r2SCAN+U gives Ag2MoO5 (space group P-1) a net magnetic moment μ of 0.00 μB per atom. GGA-PBEsol predicts that NiTe (space group P4/nmm) has a net magnetic moment μ of 0.00 μB per atom. r2SCAN+U+rVV10 predicts that Tc2NiO8 (space group C2/m) has a net magnetic moment μ of 0.00 μB per atom. r²SCAN gives Zr2ScRbO2N2 (space group R3m) a net magnetic moment μ of 0.00 μB per atom. r²SCAN predicts that CsPt4Si4 (space group I4/m) has a net magnetic moment μ of 0.00 μB per atom. r²SCAN predicts that Pd4ZnAlI (space group P4/mmm) has a net magnetic moment μ of 0.00 μB per atom. r2SCAN+rVV10 gives VGa2Al (space group I-4m2) a net magnetic moment μ of 0.00 μB per atom. r²SCAN predicts that Ta2TiSc4N8 (space group C2/m) has a net magnetic moment μ of 0.00 μB per atom. r2SCAN+rVV10 gives La2BaO2 (space group I4/mmm) a net magnetic moment μ of 0.00 μB per atom. r²SCAN predicts that AlTiN2 (space group P4/mmm) has a net magnetic moment μ of 0.00 μB per atom. HSE predicts that Ti8Ga8O27S (space group P1) has a net magnetic moment μ of 0.00 μB per atom. r2SCANh gives Bi4Ge5O18C (space group Pm) a net magnetic moment μ of 0.00 μB per atom. r2SCAN+rVV10 predicts that Li2GeSe3 (space group Cc) has a net magnetic moment μ of 0.00 μB per atom. r²SCAN gives YTlSe2 (space group R-3m) a net magnetic moment μ of 0.00 μB per atom. HSEsol predicts that Sn2Th3Sr4As8 (space group P-3m1) has a net magnetic moment μ of 0.00 μB per atom. r²SCAN gives ordered WSe1.5S0.5 (space group Pnma) a net magnetic moment μ of 0.00 μB per atom. r²SCAN predicts that ZnCoFe6 (space group P4/mmm) has a net magnetic moment μ of 2.23 μB per atom. r²SCAN predicts that YPbO (space group P4/nmm) has a net magnetic moment μ of 0.00 μB per atom. r2SCANh gives sodium bismuth disulfide (space group P41212) a net magnetic moment μ of 0.00 μB per atom. r²SCAN gives Sr4ON (space group P2/m) a net magnetic moment μ of 0.00 μB per atom. r2SCAN+rVV10 predicts that Mn3BaKAs3 (space group P4/nmm) has a net magnetic moment μ of 0.00 μB per atom. GGA-PBEsol gives Ir4GaGe3 (space group Pm) a net magnetic moment μ of 0.00 μB per atom. r²SCAN predicts that Zr3Rh2CuSn3 (space group Imm2) has a net magnetic moment μ of 0.00 μB per atom. r2SCANh gives SrZn15S16 (space group P21) a net magnetic moment μ of 0.00 μB per atom.